Computed values

delafossite LaCuO2
functional: DFT-r2SCAN
largest principal effective mass of holes: 6.01 mₑ
separation ΔE between the top valence band and the next lower band at the hole band edge: 0.00 eV
minimum energy separation to the next conduction band for states near the CBM: 1.56 eV
closest approach in energy of the top valence band to the next lower band around the VBM: 0.00 eV
energy separation between the CBM and the opposite-spin conduction band edge: 0.00 eV
absolute VBM offset between spin channels: 0.00 eV

rhombohedral Li2InGa2 intermetallic (space group R-3m, #166), wavelength: 250, thickness: 10
functional: PBE, from the optical spectrum
intraband plasma frequency: 5.52 eV